formula & symmetry & case & method & volume [Å³ per atom] \\
\hline
Ge1 Hf2 Si1 Zr2 & C2 & - & r²SCAN+D3(BJ)-ATM & 19 \\
Cd3 Se1 Te3 Zn1 & R3m & - & DFT-PBEsol & 31 \\
Cr3N & P6322 & - & DFT (LDA) & 10 \\
O4 Sn1 Sr2 & Cmce & at 5 GPa & DFT-r2SCAN & 14 \\